Computed values

rock salt Al0.75Sc0.25N with As on 8.33% of the anion sites, σ = 0, single SQS configuration, Al36Sc12N44As4
functional: r2SCAN+rVV10
remark: this method missed its lab check
total energy relative to the wurtzite structure: 307.2 meV per formula unit

zinc blende AlN with Sr on 8.33% of the cation sites and Si on 8.33% of the cation sites, stress-free, one quasi-random Al40Sr4Si4N48 cell
functional: DFT-LDA
remark: not checked against measurements
total energy relative to the wurtzite structure: 25.8 meV per formula unit

cubic rocksalt (B1) AlN with beryllium and germanium substituting 25% and 25% of the cations, respectively, σ = 0, single SQS configuration, Al24Be12Ge12N48
functional: DFT (PBEsol)
remark: the same calculation in r2SCAN+rVV10 missed its lab check
total energy relative to the wurtzite structure: 503.4 meV per formula unit

Ga-Y codoped zincblende AlN with 16.7% and 16.7% of the cations replaced, respectively, σ = 0, single SQS configuration, Al32Ga8Y8N48
functional: DFT-LDA
remark: not checked against measurements
total energy relative to the wurtzite structure: 49.9 meV per formula unit

layered hexagonal (held flat) AlN with Sr on 4.17% of the cation sites and Hf on 4.17% of the cation sites, stress-free, one quasi-random Al44Sr2Hf2N48 cell
functional: HSE06 on r2SCAN+rVV10 geometries
remark: not checked against measurements
total energy relative to the wurtzite structure: 232.6 meV per formula unit

rock salt GaN with Li on 8.33% of the cation sites and Hf on 16.7% of the cation sites, stress-free, one quasi-random Ga36Hf8Li4N48 cell
functional: r2SCAN meta-GGA
remark: the same calculation in r2SCAN+rVV10 missed its lab check
total energy relative to the wurtzite structure: 516.2 meV per formula unit

layered hexagonal (held flat) ZnO with Li on 4.17% of the cation sites and Al on 4.17% of the cation sites, stress-free, one quasi-random Zn44Li2Al2O48 cell
functional: HSE06 on r2SCAN+rVV10 geometries
remark: not checked against measurements
total energy relative to the wurtzite structure: 118.7 meV per formula unit

cubic rocksalt (B1) GaN with zinc and molybdenum substituting 25% and 8.33% of the cations, respectively, σ = 0, single SQS configuration, Ga32Zn12Mo4N48
functional: DFT (PBEsol)
remark: the same calculation in r2SCAN+rVV10 missed its lab check; an electronic state is unsure; a structure has almost no gap, so the k-mesh may be too coarse
total energy relative to the wurtzite structure: 599.1 meV per formula unit

cubic rocksalt (B1) GaN with calcium and niobium substituting 8.33% and 4.17% of the cations, respectively, σ = 0, single SQS configuration, Ga42Ca4Nb2N48
functional: DFT (PBEsol)
remark: the same calculation in r2SCAN+rVV10 missed its lab check
total energy relative to the wurtzite structure: 647.3 meV per formula unit

Ga-Lu codoped zincblende AlN with 12.5% and 12.5% of the cations replaced, respectively, σ = 0, single SQS configuration, Al36Ga6Lu6N48
functional: HSE06 on r2SCAN+rVV10 geometries
remark: not checked against measurements
total energy relative to the wurtzite structure: 53.5 meV per formula unit

cubic rocksalt (B1) GaN with beryllium and germanium substituting 16.7% and 16.7% of the cations, respectively, σ = 0, single SQS configuration, Ga32Be8Ge8N48
functional: DFT-LDA
remark: the same calculation in r2SCAN+rVV10 missed its lab check
total energy relative to the wurtzite structure: 837.9 meV per formula unit

zinc blende Zn0.67Mg0.33O doped with La on 4.17% of cation sites, charge-compensated by cation vacancies on 2.08% of cation sites, σ = 0, single SQS configuration, Zn29Mg16La2O48
functional: r2SCAN meta-GGA
remark: not checked against measurements
total energy relative to the wurtzite structure: 40.2 meV per formula unit

zinc blende AlN with Zn on 25% of the cation sites and Sn on 25% of the cation sites, stress-free, one quasi-random Al24Zn12Sn12N48 cell
functional: HSE06 on r2SCAN+rVV10 geometries
remark: not checked against measurements
total energy relative to the wurtzite structure: 9.3 meV per formula unit

h-BN-like Zn0.67Mg0.33O with 8.33% Al and 4.17% compensating vacancies on the cation sublattice, constrained to be planar, σ = 0, single SQS configuration, Zn26Mg16Al4O48
functional: HSE06 on r2SCAN+rVV10 geometries
remark: not checked against measurements
total energy relative to the wurtzite structure: 25.7 meV per formula unit

Mg-W codoped zincblende AlN with 37.5% and 12.5% of the cations replaced, respectively, σ = 0, single SQS configuration, Al24Mg18W6N48
functional: DFT-LDA
remark: not checked against measurements
total energy relative to the wurtzite structure: -7.9 meV per formula unit

cubic rocksalt (B1) AlN with beryllium and tin substituting 25% and 25% of the cations, respectively, σ = 0, single SQS configuration, Al24Be12Sn12N48
functional: r2SCAN meta-GGA
remark: the same calculation in r2SCAN+rVV10 missed its lab check
total energy relative to the wurtzite structure: 471.0 meV per formula unit

layered hexagonal (held flat) GaN with Li on 12.5% of the cation sites and P on 12.5% of the cation sites, stress-free, one quasi-random Ga36Li6P6N48 cell
functional: DFT (PBEsol)
remark: not checked against measurements
total energy relative to the wurtzite structure: 333.8 meV per formula unit

planar-constrained hexagonal h-ZnS with 25% of the cations replaced by Ca, σ = 0, single SQS configuration, Zn36Ca12S48
functional: r2SCAN+rVV10
remark: not checked against measurements
total energy relative to the wurtzite structure: 200.4 meV per formula unit

rock salt Al0.67Sc0.33N with C on 4.17% of the anion sites and O on 4.17% of the anion sites, σ = 0, single SQS configuration, Al32Sc16C2N44O2
functional: r2SCAN+rVV10
remark: this method missed its lab check
total energy relative to the wurtzite structure: 118.1 meV per formula unit

Li-V codoped zincblende AlN with 8.33% and 8.33% of the cations replaced, respectively, σ = 0, single SQS configuration, Al40Li4V4N48
functional: r2SCAN+rVV10
remark: not checked against measurements; a structure has almost no gap, so the k-mesh may be too coarse; an electronic state is unsure
total energy relative to the wurtzite structure: -7.6 meV per formula unit

planar-constrained hexagonal h-AlN with 4.17% of the cations replaced by Sb, σ = 0, single SQS configuration, Al46Sb2N48
functional: DFT (PBEsol)
remark: not checked against measurements
total energy relative to the wurtzite structure: 231.4 meV per formula unit

planar-constrained hexagonal h-GaN with 8.33% of the cations replaced by Cr, σ = 0, single SQS configuration, Ga44Cr4N48
functional: DFT-LDA
remark: not checked against measurements
total energy relative to the wurtzite structure: 411.1 meV per formula unit

h-BN-like ZnO with 4.17% Hf and 4.17% compensating vacancies on the cation sublattice, constrained to be planar, σ = 0, single SQS configuration, Zn44Hf2O48
functional: r2SCAN meta-GGA
remark: not checked against measurements
total energy relative to the wurtzite structure: 80.3 meV per formula unit

zinc blende Zn0.67Mg0.33O doped with Hf on 4.17% of cation sites, charge-compensated by cation vacancies on 4.17% of cation sites, σ = 0, single SQS configuration, Zn28Mg16Hf2O48
functional: HSE06 on r2SCAN+rVV10 geometries
remark: not checked against measurements
total energy relative to the wurtzite structure: 41.0 meV per formula unit

layered hexagonal GaN alloyed with Ca and Ge (4.17% and 4.17% of the cation sublattice, respectively), flat layers imposed, σ = 0, single SQS configuration, Ga44Ca2Ge2N48
functional: r2SCAN meta-GGA
remark: not checked against measurements
total energy relative to the wurtzite structure: 470.3 meV per formula unit

layered hexagonal GaN alloyed with Sr and Hf (4.17% and 4.17% of the cation sublattice, respectively), flat layers imposed, σ = 0, single SQS configuration, Ga44Sr2Hf2N48
functional: r2SCAN+rVV10
remark: not checked against measurements
total energy relative to the wurtzite structure: 430.0 meV per formula unit

layered hexagonal Al0.67Sc0.33N alloyed with Zn and Si (4.17% and 4.17% of the cation sublattice, respectively), flat layers imposed, σ = 0, single SQS configuration, Al28Sc16Si2Zn2N48
functional: r2SCAN+rVV10
remark: not checked against measurements
total energy relative to the wurtzite structure: 84.4 meV per formula unit

sphalerite-type Zn0.67Mg0.33O with 8.33% Na occupancy of the cation sites and a compensating vacancy fraction of 4.17% on the O sites, σ = 0, single SQS configuration, Zn28Mg16Na4O46
functional: HSE06 on r2SCAN+rVV10 geometries
remark: not checked against measurements
total energy relative to the wurtzite structure: 42.9 meV per formula unit

cubic rocksalt (B1) Al0.75Sc0.25N with zinc and titanium substituting 8.33% and 8.33% of the cations, respectively, σ = 0, single SQS configuration, Al28Sc12Ti4Zn4N48
functional: r2SCAN meta-GGA
remark: the same calculation in r2SCAN+rVV10 missed its lab check
total energy relative to the wurtzite structure: 154.3 meV per formula unit

layered hexagonal (held flat) AlN with Sr on 8.33% of the cation sites and Ge on 8.33% of the cation sites, stress-free, one quasi-random Al40Sr4Ge4N48 cell
functional: r2SCAN+rVV10
remark: not checked against measurements
total energy relative to the wurtzite structure: 322.3 meV per formula unit

rock salt AlN with Mg on 25% of the cation sites and Hf on 25% of the cation sites, stress-free, one quasi-random Al24Mg12Hf12N48 cell
functional: r2SCAN meta-GGA
remark: the same calculation in r2SCAN+rVV10 missed its lab check
total energy relative to the wurtzite structure: 135.1 meV per formula unit

planar-constrained hexagonal h-ZnS with 41.7% of the cations replaced by Mg, σ = 0, single SQS configuration, Zn28Mg20S48
functional: r2SCAN+rVV10
remark: not checked against measurements
total energy relative to the wurtzite structure: 228.7 meV per formula unit